Computed values

Formula; Space group; System; Functional; Remark; Result
PtNiSi2; #99; (110) face, film 4.6 angstroms in thickness; PBEsol; -; workfunction 5.0 eV
Ca2NH; #164; (10-10) face, film 15.0 angstroms in thickness; PBEsol; -; E_vac − E_CBM 1.4 eV
Sr4Bi2O; #139; (100) face, film 7.6 angstroms in thickness; PBE; -; "mean nearest-neighbor separation 2.899 angstrom; separation of the film's two opposite outermost atomic planes 5.428 angstrom; shortest interatomic distance d_min 2.463 angstrom"
WC-type NbN; -; substitutional C impurity at the N site (CN), 1 of 18 replaced; r2SCAN; doubtful: it includes the strain energy of another functional's geometry; substitutional energy 1.8 eV